First-principles data

Calculations on VCaSi2O7 (Cmcm) with r²SCAN yield a net moment of 0.09 μB per atom.

With HSE06@PBE, we obtain for ordered Ga0.75Al0.25P (Cm) ((010) in-plane biaxial strain of +2%) a theoretical smallest direct gap of 2.388 eV.

Calculations on B2 ZrCu (under uniaxial strain of +1.6% in the [110] direction) with GGA-PBEsol (remark: doubtful) yield a mean transverse strain of -0.689 %.

Calculations on gamma-TiH (P42/mmc) (+1.5% biaxial strain in the (001) plane) with GGA-PBE yield a lowest optical phonon at the zone centre (negative if imaginary) of 189.8 cm⁻¹.